Calculated properties

According to PBEsol+DMFT, TaCo (space group Pm-3m) (remark: not the ground state) has a largest lasting moment of a d shell in the paramagnet of 0.824 μB, a largest instantaneous moment of a d shell of 1.589 μB and a mass enhancement of the quasiparticles of 2.197.

At the r²SCAN level, Zn7Hf6 (space group #166) shows a theoretical band gap of 0.00 eV.

According to LDA, Bi3Ag4Zn4Sb (space group #107) has a density of states within about 0.4 eV of the Fermi level of 0.340 states/eV per atom.

According to r²SCAN, SrCs2S2O8 (space group #166) has a mean electron mass of 0.48 electron masses.

At the HSE06 level, Sr3AsClBr2 (space group P4/mmm) (+0.5% biaxial strain in the (001) plane) shows a mean electron mass of 0.41 electron masses.

According to PET-OMAD-S+D3(BJ) (machine-learned potential), SnMg2Se4 (space group #227) (+1.6% biaxial strain in the (001) plane, other dimensions held) has an energy relative to the unstrained cell of 4.855 meV/atom and a mean in-plane stress, positive in tension of 1.988 GPa.

At the PET-OMat-S (machine-learned potential) level, Rh2CoRuAl4 (space group R-3m) shows a bulk modulus of 188 GPa.

At the PET-OMAD-S (machine-learned potential) level, PbGe2Si5 (space group #25) shows an energy of formation of 0.16 eV per atom.

According to SCAN, Pd3PtP (space group #12) (remark: doubtful: it includes the strain energy of another functional's geometry) has an energy of formation of -0.43 eV per atom.

According to LDA, CClN (space group #59) has a lowest optical phonon at the zone centre (negative if imaginary) of 83.90 cm⁻¹.

At the r²SCAN level, PdPt2La3Mg3 (space group #189) (-0.5% biaxial strain in the (0001) plane) shows a density of states within about 0.2 eV of the Fermi level of 0.721 states/eV per atom, an energy relative to the unstrained cell of 0.254 meV/atom and a mean in-plane stress, positive in tension of -0.386 GPa.

At the PET-OMat-S (machine-learned potential) level, NiPt5Ge3 (space group #38) shows an energy of formation of -0.36 eV per atom.

At the r2SCAN-L level, SrAsH (space group R3m) (+1.5% biaxial strain in the (0001) plane) shows a volume of 22.5 Å³ per atom.

At the r2SCAN+rVV10 level, ZnMnF4 (space group #2) (remark: not the ground state) shows a volume of 11.9 Å³ per atom.

According to r²SCAN, PdHf2Cr (space group #225) has a bulk modulus of 165 GPa.

At the PBEsol level, Cu2Nb (space group #139) shows a volume of 13.4 Å³ per atom.

According to PBEsol, TiHfGe (space group #189) has a density of states within about 0.2 eV of the Fermi level of 0.514 states/eV per atom.

At the MS2 level, ZnPbTe2 (space group #156) shows a theoretical smallest direct gap of 1.180 eV.

According to HSE06, a 2D form of PbFBr has an electron affinity of 3.81 eV.

At the OFR2 level, Pb5GeO8 (space group #2) (-1% biaxial strain in the (001) plane) shows a theoretical band gap of 2.39 eV.

At the rev-vdW-DF2 level, ZrS2 (space group P63mc) shows a hole mass (harmonic mean over directions) of 0.766 m_e.

At the PBEsol level, Mg2BaSi2O7 (space group #15) (+2% uniaxial strain along [100]) shows a hole mass (harmonic mean over directions) of 5.975 m_e, an energy relative to the unstrained cell of 1.038 meV/atom and a uniaxial stress, positive in tension of 1.239 GPa.

At the HSE06+D3(BJ) level, Bi2SrS4 (space group #166) shows a theoretical band gap of 1.66 eV.

At the PET-OMAD-S (machine-learned potential) level, PbZnS2 (space group I-42d) (remark: without LO-TO splitting) shows a top optical phonon of 324 cm⁻¹.

According to MACE-MPA-0 (machine-learned potential), Ti6C3S2 (space group #12) (-1% biaxial strain in the (100) plane) has a volume of 12.9 Å³ per atom.

According to rev-vdW-DF2, BiSnS (space group #12) has a density of states within about 0.2 eV of the Fermi level of 0.242 states/eV per atom.

At the HSE06 level, Hg2Pb3S5 (space group #139) shows a theoretical band gap of 0.67 eV.

According to TM, Al3NiFe2 (space group #123) has a volume of 11.5 Å³ per atom.

At the PBEsol level, hexagonal NiMg2 (+2.25% shear strain between [11-20] and [1-100]) shows a density of states within about 0.4 eV of the Fermi level of 0.500 states/eV per atom, an energy relative to the unstrained cell of 1.073 meV/atom and a shear stress of 0.919 GPa.

According to PBEsol, MgCu6Ge (space group #38) has a volume of 12.4 Å³ per atom.

According to r²SCAN, In5Au3Ag3Sn (space group #156) has an energy of formation of -0.05 eV per atom.

At the r2SCAN+rVV10 level, WRe2S4Se2 (space group P-6m2) (remark: doubtful) shows a net moment of 0.13 μB per atom.